Simulation summary

rock-salt NaCl in Fm-3m, electrons
functional: HSE06 + spin-orbit coupling
Seebeck coefficient at 300 K (doping 1e+18 per cm³): -375 μV/K
Seebeck coefficient at 300 K (doping 1e+19 per cm³): -187 μV/K
Seebeck coefficient at 300 K (doping 1e+20 per cm³): -56 μV/K

La2ZnPdO6 in P21/c, electrons
functional: HSE06 + spin-orbit coupling
Seebeck coefficient at 300 K (doping 1e+18 per cm³): -600 μV/K
Seebeck coefficient at 300 K (doping 1e+19 per cm³): -402 μV/K
Seebeck coefficient at 300 K (doping 1e+20 per cm³): -213 μV/K
Seebeck coefficient at 300 K (doping 1e+21 per cm³): -69 μV/K

BiInSe₃ in #160, hole transport
functional: HSE06 + spin-orbit coupling
Seebeck coefficient at 300 K (doping 1e+18 per cm³): 396 μV/K
Seebeck coefficient at 300 K (doping 1e+19 per cm³): 200 μV/K
Seebeck coefficient at 300 K (doping 1e+20 per cm³): 70 μV/K
Seebeck coefficient at 300 K (doping 1e+21 per cm³): 44 μV/K

Na₂PdP₂O₇ in #15, n-type conduction
functional: r2SCAN + spin-orbit coupling
remark: The electrons are so heavy that they may hop rather than move in bands, which the calculation assumes
Seebeck coefficient at 300 K (doping 1e+18 per cm³): -723 μV/K
Seebeck coefficient at 300 K (doping 1e+19 per cm³): -524 μV/K
Seebeck coefficient at 300 K (doping 1e+20 per cm³): -326 μV/K
Seebeck coefficient at 300 K (doping 1e+21 per cm³): -127 μV/K

anatase HfO₂, hole transport
functional: HSE06 + spin-orbit coupling
Seebeck coefficient at 300 K (doping 1e+18 per cm³): 691 μV/K
Seebeck coefficient at 300 K (doping 1e+19 per cm³): 494 μV/K
Seebeck coefficient at 300 K (doping 1e+20 per cm³): 306 μV/K
Seebeck coefficient at 300 K (doping 1e+21 per cm³): 157 μV/K

LiGaS₂ in #33, n-type conduction
functional: r2SCAN + spin-orbit coupling
Seebeck coefficient at 300 K (doping 1e+18 per cm³): -389 μV/K
Seebeck coefficient at 300 K (doping 1e+19 per cm³): -205 μV/K
Seebeck coefficient at 300 K (doping 1e+20 per cm³): -126 μV/K
Seebeck coefficient at 300 K (doping 1e+21 per cm³): -81 μV/K

La₂SiO₄(CO₃) in #2, n-type conduction
functional: r2SCAN + spin-orbit coupling
remark: The electrons are so heavy that they may hop rather than move in bands, which the calculation assumes
Seebeck coefficient at 300 K (doping 1e+18 per cm³): -743 μV/K
Seebeck coefficient at 300 K (doping 1e+19 per cm³): -545 μV/K
Seebeck coefficient at 300 K (doping 1e+20 per cm³): -346 μV/K
Seebeck coefficient at 300 K (doping 1e+21 per cm³): -147 μV/K

SbSBr in #62, hole transport
functional: r2SCAN + spin-orbit coupling
Seebeck coefficient at 300 K (doping 1e+18 per cm³): 561 μV/K
Seebeck coefficient at 300 K (doping 1e+19 per cm³): 365 μV/K
Seebeck coefficient at 300 K (doping 1e+20 per cm³): 191 μV/K
Seebeck coefficient at 300 K (doping 1e+21 per cm³): 95 μV/K

MgTi₂O₅ in #15, n-type conduction
functional: HSE06 + spin-orbit coupling
Seebeck coefficient at 300 K (doping 1e+18 per cm³): -680 μV/K
Seebeck coefficient at 300 K (doping 1e+19 per cm³): -482 μV/K
Seebeck coefficient at 300 K (doping 1e+20 per cm³): -287 μV/K
Seebeck coefficient at 300 K (doping 1e+21 per cm³): -118 μV/K

Bi3InS6 in Cmc21, holes
functional: HSE06 + spin-orbit coupling
Seebeck coefficient at 300 K (doping 1e+18 per cm³): 708 μV/K
Seebeck coefficient at 300 K (doping 1e+19 per cm³): 510 μV/K
Seebeck coefficient at 300 K (doping 1e+20 per cm³): 311 μV/K
Seebeck coefficient at 300 K (doping 1e+21 per cm³): 113 μV/K

Sr2TeS in R-3m, holes
functional: r2SCAN + spin-orbit coupling
Seebeck coefficient at 300 K (doping 1e+18 per cm³): 413 μV/K
Seebeck coefficient at 300 K (doping 1e+19 per cm³): 224 μV/K
Seebeck coefficient at 300 K (doping 1e+20 per cm³): 82 μV/K
Seebeck coefficient at 300 K (doping 1e+21 per cm³): 33 μV/K

CaRh₂Ge₂ in #139, n-type conduction
functional: HSE06 + spin-orbit coupling
Seebeck coefficient at 300 K (doping 1e+18 per cm³): 0 μV/K
Seebeck coefficient at 300 K (doping 1e+19 per cm³): 0 μV/K
Seebeck coefficient at 300 K (doping 1e+20 per cm³): 0 μV/K
Seebeck coefficient at 300 K (doping 1e+21 per cm³): 1 μV/K

Ag₂MgSnTe₄ in #82, n-type conduction
functional: r2SCAN + spin-orbit coupling
remark: The undoped crystal's own electrons and holes change the coefficient by 10 μV/K or more up to 10¹⁸ per cm³ at 600 K and up to 10¹⁹ at 900 K, and the second set's often at heavier doping and lower temperature too. Those values hang on the gap, and on giving electrons and holes the same relaxation time. r2SCAN usually makes a gap too narrow. HSE06 gives these bands a gap of 0.89 eV
Seebeck coefficient at 300 K (doping 1e+18 per cm³): -292 μV/K
Seebeck coefficient at 300 K (doping 1e+19 per cm³): -170 μV/K
Seebeck coefficient at 300 K (doping 1e+20 per cm³): -74 μV/K
Seebeck coefficient at 300 K (doping 1e+21 per cm³): -28 μV/K

H-LaBO₃ in #11, n-type conduction
functional: r2SCAN + spin-orbit coupling
Seebeck coefficient at 300 K (doping 1e+18 per cm³): -663 μV/K
Seebeck coefficient at 300 K (doping 1e+19 per cm³): -465 μV/K
Seebeck coefficient at 300 K (doping 1e+20 per cm³): -269 μV/K
Seebeck coefficient at 300 K (doping 1e+21 per cm³): -100 μV/K

K3CaHP2O8 in C2/m, holes
functional: r2SCAN + spin-orbit coupling
Seebeck coefficient at 300 K (doping 1e+18 per cm³): 680 μV/K
Seebeck coefficient at 300 K (doping 1e+19 per cm³): 482 μV/K
Seebeck coefficient at 300 K (doping 1e+20 per cm³): 286 μV/K
Seebeck coefficient at 300 K (doping 1e+21 per cm³): 118 μV/K

BaSrO2 in P4/mmm, holes
functional: r2SCAN + spin-orbit coupling
Seebeck coefficient at 300 K (doping 1e+18 per cm³): 576 μV/K
Seebeck coefficient at 300 K (doping 1e+19 per cm³): 379 μV/K
Seebeck coefficient at 300 K (doping 1e+20 per cm³): 197 μV/K
Seebeck coefficient at 300 K (doping 1e+21 per cm³): 77 μV/K

MgZn3Se4 in P-43m, electrons
functional: HSE06 + spin-orbit coupling
Seebeck coefficient at 300 K (doping 1e+18 per cm³): -255 μV/K
Seebeck coefficient at 300 K (doping 1e+19 per cm³): -94 μV/K
Seebeck coefficient at 300 K (doping 1e+20 per cm³): -24 μV/K

LiYMo2O8 in P-1, electrons
functional: r2SCAN + spin-orbit coupling
remark: The electrons are so heavy that they may hop rather than move in bands, which the calculation assumes
Seebeck coefficient at 300 K (doping 1e+18 per cm³): -779 μV/K
Seebeck coefficient at 300 K (doping 1e+19 per cm³): -581 μV/K
Seebeck coefficient at 300 K (doping 1e+20 per cm³): -382 μV/K
Seebeck coefficient at 300 K (doping 1e+21 per cm³): -182 μV/K

K₂ZnGe₂O₆ in #20, n-type conduction
functional: HSE06 + spin-orbit coupling
Seebeck coefficient at 300 K (doping 1e+18 per cm³): -382 μV/K
Seebeck coefficient at 300 K (doping 1e+19 per cm³): -193 μV/K
Seebeck coefficient at 300 K (doping 1e+20 per cm³): -57 μV/K

Ga2O3 in Pbcn, holes
functional: r2SCAN + spin-orbit coupling
Seebeck coefficient at 300 K (doping 1e+18 per cm³): 808 μV/K
Seebeck coefficient at 300 K (doping 1e+19 per cm³): 610 μV/K
Seebeck coefficient at 300 K (doping 1e+20 per cm³): 412 μV/K
Seebeck coefficient at 300 K (doping 1e+21 per cm³): 221 μV/K

2H-BaNiO₃, n-type conduction
functional: r2SCAN+U + spin-orbit coupling
Seebeck coefficient at 300 K (doping 1e+18 per cm³): -730 μV/K
Seebeck coefficient at 300 K (doping 1e+19 per cm³): -532 μV/K
Seebeck coefficient at 300 K (doping 1e+20 per cm³): -337 μV/K
Seebeck coefficient at 300 K (doping 1e+21 per cm³): -157 μV/K

Ca₃SnF₂ in #63, hole transport
functional: r2SCAN + spin-orbit coupling
remark: The undoped crystal's own electrons and holes change the coefficient by 10 μV/K or more up to 10¹⁸ per cm³ at 900 K, and the second set's often at heavier doping and lower temperature too. Those values hang on the gap, and on giving electrons and holes the same relaxation time. r2SCAN usually makes a gap too narrow. HSE06 gives these bands a gap of 1.39 eV
Seebeck coefficient at 300 K (doping 1e+18 per cm³): 572 μV/K
Seebeck coefficient at 300 K (doping 1e+19 per cm³): 376 μV/K
Seebeck coefficient at 300 K (doping 1e+20 per cm³): 194 μV/K
Seebeck coefficient at 300 K (doping 1e+21 per cm³): 61 μV/K

InCl in #63, hole transport
functional: r2SCAN + spin-orbit coupling
Seebeck coefficient at 300 K (doping 1e+18 per cm³): 460 μV/K
Seebeck coefficient at 300 K (doping 1e+19 per cm³): 267 μV/K
Seebeck coefficient at 300 K (doping 1e+20 per cm³): 102 μV/K
Seebeck coefficient at 300 K (doping 1e+21 per cm³): 13 μV/K

RbSb2 in C2/m, electrons
functional: r2SCAN + spin-orbit coupling
remark: The undoped crystal's own electrons and holes change the coefficient by 10 μV/K or more up to 10¹⁸ per cm³ at 600 K and up to 10¹⁹ at 900 K, and the second set's often at heavier doping and lower temperature too. Those values hang on the gap, and on giving electrons and holes the same relaxation time. r2SCAN usually makes a gap too narrow. HSE06 gives these bands a gap of 0.83 eV
Seebeck coefficient at 300 K (doping 1e+18 per cm³): -458 μV/K
Seebeck coefficient at 300 K (doping 1e+19 per cm³): -278 μV/K
Seebeck coefficient at 300 K (doping 1e+20 per cm³): -143 μV/K
Seebeck coefficient at 300 K (doping 1e+21 per cm³): -54 μV/K

PbSn₃Te₄ in #65, n-type conduction
functional: r2SCAN + spin-orbit coupling
remark: The undoped crystal's own electrons and holes change the coefficient by 10 μV/K or more up to 10¹⁹ per cm³ at 300 K, up to 10¹⁹ at 600 K and up to 10²⁰ at 900 K, and the second set's often at heavier doping and lower temperature too. Those values, of which some even have their sign reversed, hang on the gap, and on giving electrons and holes the same relaxation time. r2SCAN usually makes a gap too narrow. HSE06 gives these bands a gap of 0.05 eV
Seebeck coefficient at 300 K (doping 1e+18 per cm³): -16 μV/K
Seebeck coefficient at 300 K (doping 1e+19 per cm³): -120 μV/K
Seebeck coefficient at 300 K (doping 1e+20 per cm³): -77 μV/K
Seebeck coefficient at 300 K (doping 1e+21 per cm³): -49 μV/K

Ba₂YCu₅S₆ in #12, hole transport
functional: HSE06 + spin-orbit coupling
Seebeck coefficient at 300 K (doping 1e+18 per cm³): 498 μV/K
Seebeck coefficient at 300 K (doping 1e+19 per cm³): 303 μV/K
Seebeck coefficient at 300 K (doping 1e+20 per cm³): 137 μV/K
Seebeck coefficient at 300 K (doping 1e+21 per cm³): 51 μV/K

KSbP₂S₆ in #4, n-type conduction
functional: HSE06 + spin-orbit coupling
Seebeck coefficient at 300 K (doping 1e+18 per cm³): -643 μV/K
Seebeck coefficient at 300 K (doping 1e+19 per cm³): -444 μV/K
Seebeck coefficient at 300 K (doping 1e+20 per cm³): -248 μV/K
Seebeck coefficient at 300 K (doping 1e+21 per cm³): -77 μV/K

LaCuSn in P63/mmc, electrons
functional: r2SCAN + spin-orbit coupling
remark: The undoped crystal's own electrons and holes change the coefficient by 10 μV/K or more up to 10²¹ per cm³ at 300 K, up to 10²¹ at 600 K and up to 10²¹ at 900 K, and the second set's often at heavier doping and lower temperature too. Those values hang on the overlap, and on giving electrons and holes the same relaxation time. r2SCAN can close a real gap. HSE06 gives these bands no gap
Seebeck coefficient at 300 K (doping 1e+18 per cm³): -12 μV/K
Seebeck coefficient at 300 K (doping 1e+19 per cm³): -12 μV/K
Seebeck coefficient at 300 K (doping 1e+20 per cm³): -12 μV/K
Seebeck coefficient at 300 K (doping 1e+21 per cm³): -9 μV/K

C12H24CaCl2N6O7 in C2, holes
functional: r2SCAN + spin-orbit coupling
Seebeck coefficient at 300 K (doping 1e+18 per cm³): 727 μV/K
Seebeck coefficient at 300 K (doping 1e+19 per cm³): 528 μV/K
Seebeck coefficient at 300 K (doping 1e+20 per cm³): 329 μV/K
Seebeck coefficient at 300 K (doping 1e+21 per cm³): 118 μV/K

Sr₄Sn₄O₁₁ in #1, hole transport
functional: HSE06 + spin-orbit coupling
Seebeck coefficient at 300 K (doping 1e+18 per cm³): 532 μV/K
Seebeck coefficient at 300 K (doping 1e+19 per cm³): 335 μV/K
Seebeck coefficient at 300 K (doping 1e+20 per cm³): 149 μV/K
Seebeck coefficient at 300 K (doping 1e+21 per cm³): 23 μV/K

orthorhombic YInO₃, n-type conduction
functional: r2SCAN + spin-orbit coupling
Seebeck coefficient at 300 K (doping 1e+18 per cm³): -374 μV/K
Seebeck coefficient at 300 K (doping 1e+19 per cm³): -186 μV/K
Seebeck coefficient at 300 K (doping 1e+20 per cm³): -56 μV/K

MgInGaF6 in P312, electrons
functional: r2SCAN + spin-orbit coupling
Seebeck coefficient at 300 K (doping 1e+18 per cm³): -588 μV/K
Seebeck coefficient at 300 K (doping 1e+19 per cm³): -391 μV/K
Seebeck coefficient at 300 K (doping 1e+20 per cm³): -201 μV/K
Seebeck coefficient at 300 K (doping 1e+21 per cm³): -62 μV/K